First-principles data

tetragonal CaTiN₂ [I4̄2d] | GGA-PBE | magnetic moment: 0.00 μB/atom
Hf3Ta2Ge3C [I-42m] | r²SCAN | magnetic moment: 0.00 μB/atom
Ca2FeTiO6 [P21/c] | r2SCAN+U | magnetic moment: 0.00 μB/atom
NiMo2O7 [R-3] | r²SCAN (remark: the magnetic order is undecided) | magnetic moment: 0.20 μB/atom